r2SCAN+U run on NiPtRhO6 (P-31c) finished: Fermi-level density of states = 0.35 per eV per atom
r²SCAN run on LaTcSiN (P4/nmm) finished: Fermi-level density of states = 0.38 per eV per atom
r²SCAN run on HoAuAl (Pnma) finished: Fermi-level density of states = 0.49 per eV per atom
r²SCAN run on FeNi6Sb (P4/mmm) finished: Fermi-level density of states = 0.75 per eV per atom